DFT results

Calculations on BaAu2Ga2 (space group #139) with DFT-r2SCAN (remark: without LO-TO splitting) yield a highest Γ-point phonon frequency of 162 cm-1.

Calculations on WTiSe3Te (space group #156) with r2SCAN+D3(BJ) yield a volume per atom of 22 Å^3/atom.

With PET-OMat-S (machine-learned potential), we obtain for MoTi3Si4 (space group #25) an E_f of -0.4 eV/atom.

With DFT-r2SCAN, we obtain for PbSnTeSe (space group #11) an E_f of -0.5 eV/atom.